With DFT-PBE, we obtain for Pt at the Cu position (Pt_{Cu}) in NbCu2 intermetallic (No. 227) (sublattice concentration 1/16) a density of states within about 0.4 eV of the Fermi energy of 1.217 states/eV per atom. Calculations on Zn at the Ga position (Zn_{Ga}) in scandium gallium antimonide (ScGaSb2) (No. 166) (14.3% Zn substitution) with DFT-PBEsol yield a density of states within about 0.4 eV of the Fermi energy of 0.654 states/eV per atom.